Calculated properties

HgGeSe2, atomically thin sheet | rev-vdW-DF2 | calculated smallest direct gap 0.218 eV
monoclinic InGaNAs [Pc, no. 7], (2+2) SL | PBEsol | calculated density 6.039 g/cm³ | mean nearest-neighbour (NN) spacing 2.142 Å | unit cell dimension a 6.264 Å | b-axis length 7.493 Å | cell length c 6.408 Å | β angle of the conventional unit cell 90.15 deg
MoSSe, atomically thin sheet, bilayer, one layer rotated by 180°, S directly above Se | rev-vdW-DF2 | calculated bandgap energy 0.95 eV
monoclinic Ag2Cu2NiPdSn2 [Pm, no. 6], (2+2) SL | PBEsol | formation energy from the elements -0.08 eV/atom